| Crystal | Symmetry | Method | Remark | Net moment [μB/atom] | experiment |
|---|---|---|---|---|---|
| Hf2Ag3B3 | Imm2 | DFT (r2SCAN) | - | 0.0 | - |
| hexagonal rubidium silver oxide (Rb₃AgO) | P6₃/mmc | DFT (r2SCAN) | - | 0.0 | - |
| tetragonal Ba₂SiP₄ | I4̄2d | DFT (r2SCAN) | - | 0.0 | - |
| EuTiCr3As5 | P63/mmc | DFT (r2SCAN) | - | 0.0 | - |
| CrBF6 | P-1 | r²SCAN+U | - | 0.0 | - |
| orthorhombic sodium platinum zirconium oxide (Na₂PtZrO₅) | Pnma | DFT (r2SCAN) | - | 0.0 | - |
| monoclinic Ba₅Ru₂O₉(O₂) | C2/c | DFT (r2SCAN) | - | 0.0 | - |
| triclinic Cs₈CrO₅(N₃)₃F | P1 | r²SCAN+rVV10 | - | 0.0 | - |
| orthorhombic manganese orthotitanate (Mn₂TiO₄) | Imma | r²SCAN+U | - | 0.0 | Mn2TiO4 (β, Fd-3m): saturation moment per atom 0.071 μB |
| tetragonal manganese zinc germanide (MnZnGe) | P4/nmm | DFT (r2SCAN) | the magnetic order is undecided | 0.0 | - |
| Mg2Sc2Se5 | C222 | r²SCAN+rVV10 | - | 0.0 | - |
| rhombohedral barium palladium silicide (BaPd₃Si₅) | R3m | DFT (r2SCAN) | - | 0.0 | - |
| orthorhombic barium hafnium tungsten oxide (BaHfWO₆) | Pnma | DFT (r2SCAN) | - | 0.0 | - |
| orthorhombic barium iridium oxide (Ba₃IrO₅) | Pnnm | DFT (r2SCAN) | - | 0.1 | - |
| NiGe6 | I4/mmm | DFT (r2SCAN) | - | 0.0 | - |
| triclinic Mn₂Te₂Se | P1̄ | r²SCAN+rVV10 | - | 0.0 | - |